DFT results

Y3ScAl4O12 in Pm; r²SCAN; cell volume per atom: 10.0 Å3/atom
CdPt3O6 in Cmmm; r²SCAN; cell volume per atom: 11.7 Å3/atom
LiSr2Mg2AlN4 in P21/c; r²SCAN; cell volume per atom: 13.6 Å3/atom
RhPd2Al2Bi in P4/nmm; GGA-PBEsol; cell volume per atom: 16.8 Å3/atom
B3ON2F in P1; r2SCAN+rVV10; cell volume per atom: 9.8 Å3/atom
Mg2SbCl in I-42d; r2SCAN+rVV10; cell volume per atom: 29.3 Å3/atom
BiGaTeO6 in P-31c; HSE; cell volume per atom: 12.8 Å3/atom
ErPt2Ga in P63/mmc; r²SCAN; cell volume per atom: 18.2 Å3/atom